Computed values

r2SCAN meta-GGA gives Gd-155 Moessbauer spectrometry of Gd₃Mn₂C₆ (space group P6₃/m) a Gd isomer shift relative to the SmPd₃ source of 0.53 mm/s, a nuclear quadrupole coupling constant of gadolinium of 1.28 mm/s, a Gd-site Vzz of 2.91 ×10²¹ V/m² and a Gd-site field-gradient asymmetry parameter of 0.35. r2SCAN meta-GGA predicts that the 155Gd Mössbauer spectrum of NaGdRhH6 (space group F-43m) has a Gd isomer shift relative to the SmPd₃ source of 0.60 mm/s and a nuclear quadrupole coupling constant of gadolinium of 0.06 mm/s. r2SCAN+rVV10 predicts that Gd-155 Moessbauer spectrometry of GdYZr₂Sb₂ (space group I4mm) has a Gd isomer shift relative to the SmPd₃ source of 0.53 mm/s, a nuclear quadrupole coupling constant of gadolinium of -3.29 mm/s, a Gd-site Vzz of -7.47 ×10²¹ V/m² and a Gd-site field-gradient asymmetry parameter of 0.00. r2SCAN meta-GGA predicts that the 155Gd Mössbauer spectrum of Gd6TcO12 (space group R-3) has a Gd isomer shift relative to the SmPd₃ source of 0.52 mm/s, a nuclear quadrupole coupling constant of gadolinium of -11.19 mm/s, a Gd-site Vzz of -25.4 ×10²¹ V/m² and a Gd-site field-gradient asymmetry parameter of 0.41. r2SCAN meta-GGA predicts that Gd-155 Moessbauer spectrometry of GdPdTl (space group P-62m) has a Gd isomer shift relative to the SmPd₃ source of 0.37 mm/s, a nuclear quadrupole coupling constant of gadolinium of 1.33 mm/s, a Gd-site Vzz of 3.02 ×10²¹ V/m² and a Gd-site field-gradient asymmetry parameter of 0.72. r2SCAN+rVV10 gives Gd-155 Moessbauer spectrometry of GdAsTe (space group Pnma) a Gd isomer shift relative to the SmPd₃ source of 0.60 mm/s, a nuclear quadrupole coupling constant of gadolinium of -0.55 mm/s, a Gd-site Vzz of -1.26 ×10²¹ V/m² and a Gd-site field-gradient asymmetry parameter of 0.31. r2SCAN meta-GGA gives Gd-155 Moessbauer spectrometry of Gd₃WO₆Cl₃ (space group P6₃/m) a Gd isomer shift relative to the SmPd₃ source of 0.63 mm/s, a nuclear quadrupole coupling constant of gadolinium of -1.28 mm/s, a Gd-site Vzz of -2.92 ×10²¹ V/m² and a Gd-site field-gradient asymmetry parameter of 0.45. r2SCAN meta-GGA predicts that Gd-155 Moessbauer spectrometry of Ra₃Gd₂MoO₉ (space group P-3m1) has a Gd isomer shift relative to the SmPd₃ source of 0.40 mm/s, a nuclear quadrupole coupling constant of gadolinium of -0.21 mm/s, a Gd-site Vzz of -0.47 ×10²¹ V/m² and a Gd-site field-gradient asymmetry parameter of 0.00. r2SCAN meta-GGA predicts that Gd-155 Moessbauer spectrometry of GdLuCu₂O₂Te₂ (space group P4mm) has a Gd isomer shift relative to the SmPd₃ source of 0.54 mm/s, a nuclear quadrupole coupling constant of gadolinium of 6.05 mm/s, a Gd-site Vzz of 13.7 ×10²¹ V/m² and a Gd-site field-gradient asymmetry parameter of 0.00. r2SCAN meta-GGA gives Gd-155 Moessbauer spectrometry of LiSrGdS₃ (space group C2/m) a Gd isomer shift relative to the SmPd₃ source of 0.50 mm/s, a nuclear quadrupole coupling constant of gadolinium of -0.89 mm/s, a Gd-site Vzz of -2.02 ×10²¹ V/m² and a Gd-site field-gradient asymmetry parameter of 0.54. r2SCAN meta-GGA predicts that Gd-155 Moessbauer spectrometry of cubic Laves phase GdIr₂ has a Gd isomer shift relative to the SmPd₃ source of 0.32 mm/s and a nuclear quadrupole coupling constant of gadolinium of 0.00 mm/s. r2SCAN meta-GGA gives Gd-155 Moessbauer spectrometry of GdNi₉In₂ (space group P4/mbm) a Gd isomer shift relative to the SmPd₃ source of 0.38 mm/s, a nuclear quadrupole coupling constant of gadolinium of -3.46 mm/s, a Gd-site Vzz of -7.86 ×10²¹ V/m² and a Gd-site field-gradient asymmetry parameter of 0.00. r2SCAN+rVV10 gives Gd-155 Moessbauer spectrometry of TlGdSe₄ (space group P4/nbm) a Gd isomer shift relative to the SmPd₃ source of 0.58 mm/s, a nuclear quadrupole coupling constant of gadolinium of 1.39 mm/s, a Gd-site Vzz of 3.16 ×10²¹ V/m² and a Gd-site field-gradient asymmetry parameter of 0.00. r2SCAN meta-GGA predicts that the 155Gd Mössbauer spectrum of RbK2GdF6 (space group C2/m) has a Gd isomer shift relative to the SmPd₃ source of 0.55 mm/s, a nuclear quadrupole coupling constant of gadolinium of -1.89 mm/s, a Gd-site Vzz of -4.30 ×10²¹ V/m² and a Gd-site field-gradient asymmetry parameter of 0.66. r2SCAN meta-GGA predicts that Gd-155 Moessbauer spectrometry of GdCdSn₂ (space group P4/mmm) has a Gd isomer shift relative to the SmPd₃ source of 0.63 mm/s, a nuclear quadrupole coupling constant of gadolinium of -0.76 mm/s, a Gd-site Vzz of -1.74 ×10²¹ V/m² and a Gd-site field-gradient asymmetry parameter of 0.00. r2SCAN meta-GGA gives Gd-155 Moessbauer spectrometry of K₂GdF₅ (space group Pnma) a Gd isomer shift relative to the SmPd₃ source of 0.58 mm/s, a nuclear quadrupole coupling constant of gadolinium of -4.72 mm/s, a Gd-site Vzz of -10.7 ×10²¹ V/m² and a Gd-site field-gradient asymmetry parameter of 0.49. r2SCAN+rVV10 gives the 155Gd Mössbauer spectrum of Na3GdCl6 (space group R3) a Gd isomer shift relative to the SmPd₃ source of 0.52 mm/s, a nuclear quadrupole coupling constant of gadolinium of 0.29 mm/s, a Gd-site Vzz of 0.65 ×10²¹ V/m² and a Gd-site field-gradient asymmetry parameter of 0.00. r2SCAN meta-GGA gives Gd-155 Moessbauer spectrometry of CsGdMo₂O₈ (space group P2/c) a Gd isomer shift relative to the SmPd₃ source of 0.57 mm/s, a nuclear quadrupole coupling constant of gadolinium of -5.65 mm/s, a Gd-site Vzz of -12.8 ×10²¹ V/m² and a Gd-site field-gradient asymmetry parameter of 0.06. r2SCAN meta-GGA predicts that the 155Gd Mössbauer spectrum of Gd2Au5Al10Si2 (space group I4/mmm) has a Gd isomer shift relative to the SmPd₃ source of 0.65 mm/s, a nuclear quadrupole coupling constant of gadolinium of 4.24 mm/s, a Gd-site Vzz of 9.64 ×10²¹ V/m² and a Gd-site field-gradient asymmetry parameter of 0.00. r2SCAN meta-GGA predicts that Gd-155 Moessbauer spectrometry of gadolinium zirconate pyrochlore has a Gd isomer shift relative to the SmPd₃ source of 0.62 mm/s, a nuclear quadrupole coupling constant of gadolinium of -8.63 mm/s, a Gd-site Vzz of -19.6 ×10²¹ V/m² and a Gd-site field-gradient asymmetry parameter of 0.00. r2SCAN meta-GGA gives the 155Gd Mössbauer spectrum of GdYS3 (space group Pnma) a Gd isomer shift relative to the SmPd₃ source of 0.61 mm/s, a nuclear quadrupole coupling constant of gadolinium of -4.22 mm/s, a Gd-site Vzz of -9.59 ×10²¹ V/m² and a Gd-site field-gradient asymmetry parameter of 0.26. r2SCAN meta-GGA gives Gd-155 Moessbauer spectrometry of GdIrCu (space group Imma) a Gd isomer shift relative to the SmPd₃ source of 0.10 mm/s, a nuclear quadrupole coupling constant of gadolinium of -0.33 mm/s, a Gd-site Vzz of -0.74 ×10²¹ V/m² and a Gd-site field-gradient asymmetry parameter of 0.29. r2SCAN meta-GGA gives Gd-155 Moessbauer spectrometry of BaGd₂PtO₅ (space group P4/mbm) a Gd isomer shift relative to the SmPd₃ source of 0.56 mm/s, a nuclear quadrupole coupling constant of gadolinium of 4.70 mm/s, a Gd-site Vzz of 10.7 ×10²¹ V/m² and a Gd-site field-gradient asymmetry parameter of 0.00. r2SCAN meta-GGA predicts that Gd-155 Moessbauer spectrometry of LaGdTl₆ (space group P4/mmm) has a Gd isomer shift relative to the SmPd₃ source of 0.61 mm/s, a nuclear quadrupole coupling constant of gadolinium of -0.77 mm/s, a Gd-site Vzz of -1.74 ×10²¹ V/m² and a Gd-site field-gradient asymmetry parameter of 0.00. r2SCAN+rVV10 predicts that the 155Gd Mössbauer spectrum of CsGdS2 (space group P63/mmc) has a Gd isomer shift relative to the SmPd₃ source of 0.51 mm/s, a nuclear quadrupole coupling constant of gadolinium of 2.40 mm/s, a Gd-site Vzz of 5.45 ×10²¹ V/m² and a Gd-site field-gradient asymmetry parameter of 0.01. r2SCAN meta-GGA predicts that Gd-155 Moessbauer spectrometry of GdVO₃ (space group Pc) has a Gd isomer shift relative to the SmPd₃ source of 0.67 mm/s, a nuclear quadrupole coupling constant of gadolinium of 6.25 mm/s, a Gd-site Vzz of 14.2 ×10²¹ V/m² and a Gd-site field-gradient asymmetry parameter of 0.27. r2SCAN meta-GGA predicts that Gd-155 Moessbauer spectrometry of GdCrON (space group Pca2₁) has a Gd isomer shift relative to the SmPd₃ source of 0.48 mm/s, a nuclear quadrupole coupling constant of gadolinium of 5.41 mm/s, a Gd-site Vzz of 12.3 ×10²¹ V/m² and a Gd-site field-gradient asymmetry parameter of 0.79. r2SCAN meta-GGA gives Gd-155 Moessbauer spectrometry of GdThB₈ (space group Cmmm) a Gd isomer shift relative to the SmPd₃ source of 0.68 mm/s, a nuclear quadrupole coupling constant of gadolinium of -2.49 mm/s, a Gd-site Vzz of -5.65 ×10²¹ V/m² and a Gd-site field-gradient asymmetry parameter of 0.93. r2SCAN meta-GGA gives Gd-155 Moessbauer spectrometry of Sr₃GdRhO₆ (space group R-3c) a Gd isomer shift relative to the SmPd₃ source of 0.44 mm/s, a nuclear quadrupole coupling constant of gadolinium of -15.76 mm/s, a Gd-site Vzz of -35.8 ×10²¹ V/m² and a Gd-site field-gradient asymmetry parameter of 0.00. r2SCAN meta-GGA predicts that Gd-155 Moessbauer spectrometry of La₅GdN₆ (space group P1) has a Gd isomer shift relative to the SmPd₃ source of 0.45 mm/s, a nuclear quadrupole coupling constant of gadolinium of 2.38 mm/s, a Gd-site Vzz of 5.41 ×10²¹ V/m² and a Gd-site field-gradient asymmetry parameter of 0.63. r2SCAN meta-GGA predicts that Gd-155 Moessbauer spectrometry of GdFeON (space group Pca2₁) has a Gd isomer shift relative to the SmPd₃ source of 0.47 mm/s, a nuclear quadrupole coupling constant of gadolinium of -6.81 mm/s, a Gd-site Vzz of -15.5 ×10²¹ V/m² and a Gd-site field-gradient asymmetry parameter of 0.53. r2SCAN meta-GGA predicts that Gd-155 Moessbauer spectrometry of NaGdCu₆O₈ (space group Pm-3) has a Gd isomer shift relative to the SmPd₃ source of 0.50 mm/s, a nuclear quadrupole coupling constant of gadolinium of 0.41 mm/s, a Gd-site Vzz of 0.92 ×10²¹ V/m² and a Gd-site field-gradient asymmetry parameter of 0.42.